Computed values

According to r2SCAN ΔSCF on r2SCAN+rVV10 geometries, an N atom (in C5H9N2, which has no bond to the surface; bonded to 3 C; one of 2 alike) of reacted 1,3-dimethylimidazol-2-ylidene (turned into C5H9N2 (with H from the slab, with no bond to the surface)) on TiN(111) with a complete O monolayer at the would-be N positions and 1/3 ML of H bound to O (adsorbed at an areal density of 1.08/nm²) (remark: its lab check passed, but had no case like this; an idealized termination; other products may be lower) has an initial-state part of the N 1s shift (relative to the substrate's own line) of 4.04 eV.
At the r2SCAN ΔSCF on r2SCAN+rVV10 geometries level, an N atom (in C11H24N3Zr, which has no bond to the surface; bonded to H, 2 C and Zr) of reacted ZrCp(NMe2)3 (turned into C11H24N3Zr (with H from the slab, with no bond to the surface)) on Ru(0001) with 1 ML of H in fcc sites (adsorbed at an areal density of 0.99/nm²) (remark: not checked against measurements; other products may be lower) shows an initial-state part of the N 1s shift (relative to N bonded to 2 C and Zr in gaseous ZrCp(NMe2)3, after adding the adsorbate-free surface's work function) of 3.97 eV.